First-principles data

Q: What does PBEsol+DMFT give for the neutral N vacancy (VN) (next to 6 Ti) in Zr2Ti2CrN5 (R3m) (40-atom supercell)?
A: The largest local d moment surviving at long times in the paramagnet is 2.406 Bohr magnetons and the maximum instantaneous local moment of a d shell is 2.756 Bohr magnetons.

Task: estimate the PBEsol+DMFT result for V5Se8 (C2/m).
Answer: largest local d moment surviving at long times in the paramagnet 2.084 Bohr magnetons and maximum instantaneous local moment of a d shell 2.502 Bohr magnetons